{"compound": "cubic Pd", "space_group": "Fm-3m, cubic", "system": "coherent (111) twin boundary, under 3% compressive strain along the plane's normal, counting the work against that constant stress", "method": "PBEsol on r²SCAN geometries", "remark": "not checked against measurements", "fault energy per unit area [mJ/m²]": 99.4}
{"compound": "cubic ZnSe", "space_group": "F-43m, cubic", "system": "coherent (111) twin boundary, a rotation twin, with 2×10²⁰ free electrons per cm³", "method": "r2SCAN", "remark": "not checked against measurements", "fault energy per unit area [mJ/m²]": 10.1}
{"compound": "(111) intrinsic stacking fault in a random fcc Ag0.25Au0.75 alloy", "system": "without segregation", "method": "r2SCAN", "remark": "this method missed its lab check", "SFE [mJ/m²]": 29.7}
{"compound": "Ag", "space_group": "Fm-3m", "system": "coherent twin boundary on (111), under 3% tensile strain along the plane's normal, counting the work against that constant stress", "method": "PBEsol on r²SCAN geometries", "remark": "not checked against measurements", "fault energy per unit area [mJ/m²]": 8.8}
{"compound": "hexagonal BeO", "space_group": "P6_3mc, hexagonal", "system": "intrinsic I2 fault on the (0001) plane, under 3% tensile strain along the plane's normal, counting the work against that constant stress", "method": "PBEsol on r²SCAN geometries", "remark": "not checked against measurements", "fault energy per unit area [mJ/m²]": 58.5}
{"compound": "cubic BN", "space_group": "F-43m, cubic", "system": "coherent (111) twin boundary, a rotation twin", "method": "r²SCAN with an RPA correction", "remark": "not checked against measurements", "fault energy per unit area [mJ/m²]": 99.1}
{"compound": "hexagonal AlN", "space_group": "P6_3mc, hexagonal", "system": "intrinsic I2 fault on the (0001) plane", "method": "r2SCAN", "fault energy per unit area [mJ/m²]": 213, "unrelaxed fault energy [mJ/m²]": 226}
{"compound": "cubic GaAs", "space_group": "F-43m, cubic", "system": "(111) intrinsic stacking fault", "method": "r2SCAN", "fault energy per unit area [mJ/m²]": 53.2, "unrelaxed fault energy [mJ/m²]": 54.8}
{"compound": "hexagonal SiC", "space_group": "P6_3mc, hexagonal", "system": "(0001) I1 intrinsic stacking fault", "method": "LDA on r²SCAN geometries", "remark": "not checked against measurements", "fault energy per unit area [mJ/m²]": -26.2}
{"compound": "cubic GaSb", "space_group": "F-43m, cubic", "system": "APB on (110), under 3% compressive strain along the plane's normal, counting the work against that constant stress", "method": "LDA on r²SCAN geometries", "remark": "not checked against measurements", "fault energy per unit area [mJ/m²]": 183}
{"compound": "cubic ZnS", "space_group": "F-43m, cubic", "system": "coherent (111) twin boundary, a rotation twin, with 10×10²⁰ free electrons per cm³", "method": "PBEsol on r²SCAN geometries", "remark": "not checked against measurements", "fault energy per unit area [mJ/m²]": 10.4}
{"compound": "cubic C", "space_group": "Fd-3m, cubic", "system": "four-layer ABAB-stacked (hexagonal) inclusion on (111), both faces together", "method": "LDA on r²SCAN geometries", "remark": "not checked against measurements", "fault energy per unit area [mJ/m²]": 587}